According to DFT-HSE06, neutral interstitial Ca in Ca-Rh-Pt compound Ca6RhPt [Amm2] (24-site supercell) has a density of states N(E) averaged over approximately EF ± 0.4 eV of 0.507 states/eV per atom.
According to DFT-r2SCAN, the (110) surface of Sc-Zr-Ir-Ag compound ScZrIrAg [F-43m] (9.3-Å-thick slab) has an average nearest-neighbor distance of 2.748 angstrom, a height difference between the highest and lowest nuclei in the film of 7.196 angstrom and a shortest nearest-neighbor distance of 2.589 angstrom.
According to DFT-HSE06, the (110) surface of La-Ag-In compound La4AgIn [P4/mmm] (5.5-Å-thick slab) has a WF of 3.15 eV.
According to GAM, the (11-20) surface of Ni-Ag-Al compound Ni2AgAl3 [P3m1] (5.6-Å-thick slab) (remark: doubtful) has a density of states N(E) averaged over approximately EF ± 0.2 eV of 0.709 states/eV per atom.
According to DFT-r2SCAN, a (110)-oriented slab of BeGeN2 (film thickness ~7 Å, plane indexed on the ordered lattice, Mg replacing the outermost Be atoms) has an ionization energy of 4.58 eV.
At the DFT-PBEsol level, TiTaSi (titanium tantalum silicide) [P31m] shows a density of states N(E) averaged over approximately EF ± 0.4 eV of 0.789 states/eV per atom.
At the DFT-PBEsol level, the W-Mo compound W3Mo4 [C2/m] shows a V/N of 15.5 Å3/atom.
At the DFT-r2SCAN level, the ordered Ga0.2Al0.8P0.4Sb0.6(010) surface [Cm] (4.2-Å-thick slab) shows a calculated band gap of 1.89 eV.